{"compound": "CO", "space_group": "Pnma", "system": "at 2 GPa", "method": "rev-vdW-DF2", "mean atomic volume [Å³ per atom]": 16.0}
{"compound": "monoclinic ordered Ta0.5Nb0.5C", "space_group": "C2/m", "system": "C2/m-ordered", "method": "PET-OMAD-S (machine-learned potential)", "mean atomic volume [Å³ per atom]": 11.0}
{"compound": "rhombohedral Zn2BaSi", "space_group": "R3m", "method": "r2SCAN", "mean atomic volume [Å³ per atom]": 23.8}
{"compound": "cubic AgCo2S4", "space_group": "Fd-3m", "method": "PET-OMAD-S (machine-learned potential)", "mean atomic volume [Å³ per atom]": 15.8}